potassium copper vanadium nitride (KCuVN2) (space group P-4m2) was studied in PET-OMat-S (machine-learned potential) (remark: without LO-TO splitting), where its highest zone-center phonon frequency equals 523 cm-1.